DFT results

formula & space group & theory & result \\
\hline
Sc$_{2}$Ge$_{2}$O$_{7}$ & P$\bar{1}$ & DFT (r2SCAN) & compression modulus 74 GPa \\
PuHg$_{8}$ & I4/mmm & DFT (r2SCAN) & maximum local moment m$_{max}$ 5.35 Bohr magnetons; saturation magnetization 0.00 T; absolute DOS spin polarization at E$_{F}$ 0.00 %; ferromagnetic stabilization energy relative to the lowest competing magnetic order -5 meV per magnetic atom \\